DFT results

DFT-r2SCAN gives SnGaSrH [#156] a formation energy of -0.56 eV/atom.
r²SCAN+U predicts that copper manganite (CuMn<sub>2</sub>O<sub>4</sub>) [#74] has a formation energy of -1.65 eV/atom.
DFT-r2SCAN predicts that CaRu2Si2 [I4/mmm] has a formation energy of -0.78 eV/atom.
DFT-r2SCAN gives MgLuBC<sub>2</sub> [#119] a formation energy of -0.21 eV/atom.
DFT-r2SCAN predicts that Ag<sub>2</sub>Ba [#191] has a formation energy of -0.29 eV/atom.
r²SCAN+rVV10 predicts that AgI<sub>8</sub>Br [#5] has a formation energy of -0.08 eV/atom.
DFT-r2SCAN predicts that barium zirconium borate (BaZr(BO<sub>3</sub>)<sub>2</sub>) [#167] has a formation energy of -3.18 eV/atom.
r²SCAN+rVV10 gives yttrium oxide hydroxide (YO(OH)) [#31] a formation energy of -2.87 eV/atom.